According to rev-vdW-DF2, the reaction SiHBr2* → SiHBr* + Br* on Si-terminated hexagonal MoSi2(10-11) (remark: not checked against measurements; the surface itself rearranges) has a reaction energy E$_{rxn}$, non-interacting separate adsorbates of -0.68 eV.
At the transition-state theory with Eckart tunneling on PBE0-D3(BJ)//ωB97X-D3(BJ) level, the gas-phase ligand-exchange reaction TiF$_{4}$ + Al(C$_{2}$H$_{5}$)$_{3}$ → Ti(C$_{2}$H$_{5}$)F$_{3}$ + Al(C$_{2}$H$_{5}$)$_{2}$F (remark: not checked against measurements; overstated, as the saddle lies below the reactants) shows a log10 rate constant (cm3 molecule-1 s-1, 100 °C, high-P limit) of -9.6, a log10 rate constant (cm3 molecule-1 s-1, 200 °C, high-P limit) of -10.2, a log10 rate constant (cm3 molecule-1 s-1, 300 °C, high-P limit) of -11.0 and a log10 rate constant (cm3 molecule-1 s-1, 400 °C, high-P limit) of -11.5.
At the r2SCAN+rVV10 level, Pca2₁ ZrO$_{2}$ with 3.12% Ba on cation sites, compensated by vacancies on 1.56% of O sites ((001)-oriented film at -1% epitaxial strain, biaxial, one Zr$_{31}$BaO$_{63}$ special quasirandom structure, uniform switching through the Pbcm phase, oxygen ions passing through the cation planes) shows a V$_{TS}$ per cation of 33.28 Å³ and a computed band gap E$_{g}$ (at the transition state) of 3.92 eV.
At the DFT-r2SCAN level, the metal/barrier/metal stack of bcc W(110), 7 atomic planes of Ti-terminated NaCl-structure TiN(111), and bcc W(110) (stacking listed from the bottom, 10:9:10 coincidence supercell, up to 1.3% strain, close-packed rows aligned) (remark: an idealized interface) shows a spacing between the terminal TiN plane and the first plane of the upper W of 2.35 Å, a minimum N-W distance at the interface between the TiN and the upper W of 3.58 Å and a minimum Ti-W distance at the interface between the TiN and the upper W of 2.72 Å.
According to r2SCAN+rVV10, one triplet O2 molecule in amorphous organosilicate dielectric (SiCOH) containing one -CH3 group per silicon atom (simulated as Si$_{22}$C$_{22}$O$_{33}$H$_{66}$) (single-cell bottleneck, center-to-nearest-atom distance 1.19 Å in the pristine glass, closest approach 2.53 Å between O and H) (remark: not checked against measurements; the glass is a bond-switching model; the search can miss sites where the gas takes an electron or reacts; what the saddle joins is unconfirmed; one of the path's saddles is unconfirmed, so the barrier may be too low; the top is approximate, as no saddle converged) has a permeation barrier (highest point on the lowest-barrier path through the glass, relative to the free gas) of 0.07 eV, a diffusion barrier (highest point on the lowest-barrier path through the glass, relative to the lowest-energy site) of 0.29 eV and a zero-point energy (ZPE) correction to the energy barrier for permeation of 0.02 eV.
At the ωB97M-V//ωB97X-D3(BJ) level, the gas-phase addition WO2Cl2 + SiH4 → W(SiH3O)(OH)Cl2 (remark: not checked against measurements; strong spin-orbit coupling is left out) shows a ΔH$_{r}$(T = 298 K) of -1.0 kJ/mol, a ΔG$_{rxn}$ (100 °C, 1 bar) of 34.5 kJ/mol, a ΔG$_{rxn}$ (200 °C, 1 bar) of 45.4 kJ/mol, a ΔG$_{rxn}$ (300 °C, 1 bar) of 56.3 kJ/mol and a ΔG$_{rxn}$ (400 °C, 1 bar) of 67.1 kJ/mol.
At the ωB97M-V/SMD//B3LYP-D4 level, the breaking of the Ge-Si bond in a cluster model of SiGe, GeH(OH)$_{2}$-SiH$_{3}$, on reaction with HF$_{2}$⁻ in the aqueous phase (3 additional explicit water molecules, 1 M etchant, direct pathway without adduct formation) (remark: this method missed its lab check; the change with temperature is unreliable; ωB97M-V's barriers for Ge and SiGe are far above those from measured etch rates) shows an activation free energy at 80 °C (largest rise from the reactants or any earlier minimum) of 151.7 kJ/mol and a log₁₀(k$_{TST}$/s⁻¹) per bond (80 °C, [etchant] = 1 M) of -9.6.
According to harmonic transition-state theory on optB88-vdW//rev-vdW-DF2, the reaction RhHCl2* + H* → RhCl2* + H2* on Al/Rh-terminated RhAl(110) (remark: the same calculation in rev-vdW-DF2 missed its lab check on barriers) has a log10 of the site-normalized forward rate constant in s⁻¹ at unit coverages, 200 °C of 5.3, a log10 of the site-normalized forward rate constant in s⁻¹ at unit coverages, 300 °C of 6.7, a log10 of the site-normalized forward rate constant in s⁻¹ at unit coverages, 400 °C of 7.7 and a 300 °C reverse rate constant per site at unit coverages, log10(k/s⁻¹) of 8.4.